DFT results

Within HSE, Ca3GeTe4 (space group R3m) is found to have a calculated band gap of 1.49 eV.
GaSi2P (space group R3m) was studied in r²SCAN, where its energy of formation equals 0.02 eV per atom.
Li2PtP (space group R-3m) was studied in r²SCAN, where its resistivity at 300 K equals 19.8 μΩ cm.
BaPtH2 (space group P4/mmm) was studied in r²SCAN, where its density equals 9.06 g/cm³, its energy above competing phases equals 83 meV/atom, its cohesive energy equals 3.73 eV/atom and its states at Fermi level equals 0.22 per eV per atom.
Within r2SCAN+rVV10, CsSbF4 (space group Pmmn) is found to have a net moment of 0.00 μB per atom.
Tl2SrO2 (space group R-3m) was studied in HSE, where its energy of formation equals -1.42 eV per atom.
Pb6Sn (space group R-3m) was studied in r2SCAN+rVV10, where its energy of formation equals 0.03 eV per atom.
Within r²SCAN, Ca3Ir(CN)3 (space group P63/m) (temperature: 300) is found to have a share of the heat-carrying phonons' scattering that is by four-phonon collisions at 300 K by the Boltzmann equation in r2SCAN of 17 % and a free path beyond which half of the heat is carried at 300 K by the Boltzmann equation in r2SCAN of 21.4 nm.
Cs2TlSbI6 (space group C2/m) was studied in r2SCAN+rVV10, averaged at 300 K, where its mean hole mass equals 0.17 mₑ.
Within r²SCAN, ScTaC2 (space group R-3m) is found to have a share of sunlight that a flat surface absorbs of 51 %, a plasmonic quality −ε1/ε2 at 633 nm of 0.00, a reflectance at 633 nm of 45 %, a transmittance of daylight through a film 10 nm thick of 31 %, a contrast of the reflectance between polarisations at 633 nm of 4 points and a ratio of the second-greatest to the greatest of the three principal plasma energies of 1.
RbCrSCl (space group P4/nmm) was studied in r2SCAN+rVV10 (remark: the magnetic order is undecided), where its largest atomic moment equals 3.39 μB, its magnetisation equals 0.00 T and its lead of parallel spins over the best other order equals 0.0 meV per magnetic atom.
HfTi2Os3 (space group P4/mmm) was studied in phonons alone in PBEsol, at 300 K, with spin-orbit coupling, where its phonon-limited resistivity at 300 K, with spin-orbit coupling equals 5.25 μΩ cm and its mean free path of electrons at 300 K, with spin-orbit coupling equals 47.9 nm.
Within r2SCAN with the coupling to phonons, Ba2Pt (space group R-3m) is found to have a Sommerfeld coefficient γ in r2SCAN of 3.70 mJ/(mol K²).
ThCr2Si2-type LuIr2Si2 (space group I4/mmm) was studied in r2SCAN, from the Fermi surface, where its mean plasma frequency equals 4.57 eV.
Within r²SCAN, NaN (space group I-4m2) is found to have a density of 2.17 g/cm³, an energy above competing phases of 108 meV/atom and a states at Fermi level of 0.34 per eV per atom.
Tl2PdI4 (space group P4/mmm) was studied in HSE, where its calculated band gap equals 1.18 eV.
LiMgPd2Sb2 (space group P-4m2) (wavelength: 633, thickness: 10) was studied in GGA-PBE, where its least plasma energy over polarisations equals 6.17 eV, its width of the clear window above the lowest plasmon equals 0.00 eV, its reflectance at 633 nm equals 78 %, its plasmonic quality −ε1/ε2 at 633 nm equals 2.76, its lightness L* equals 70 and its redness a* equals 38.
orthorhombic NbO(PO4) (space group Pnma) was studied in r²SCAN, where its electronic permittivity equals 3.83, its lowest optical vibration equals -49 cm⁻¹, its highest vibration at Γ, with the longitudinal shift equals 1238 cm⁻¹, its largest principal refractive index equals 2.02 and its largest principal Born charge of Nb equals 9.21 e.
Within r²SCAN, Mg3In2O6 (space group C2/m) is found to have a mean electron mass of 0.31 electron masses.
RbAgPb3 (space group I4mm) was studied in PBEsol with the coupling to phonons, where its Sommerfeld coefficient γ equals 8.44 mJ/(mol K²).
cesium strontium trifluoride (CsSrF3) (space group Pm-3m) was studied in r²SCAN, where its density equals 4.26 g/cm³, its energy above competing phases equals 18 meV/atom and its cohesive energy equals 4.69 eV/atom.
Within r²SCAN, Y2MgTlPb2 (space group Immm) (no spin) is found to have a density of 8.33 g/cm³ and a states at Fermi level of 0.377 per eV per atom.
Within HSE06+D3, Cu2Mg2Se3 (space group R-3m) is found to have a calculated band gap of 2.15 eV.
Within r²SCAN, cubic perovskite CsCaBr3 (space group Pm-3m) is found to have an electronic permittivity by r2SCAN of 2.91.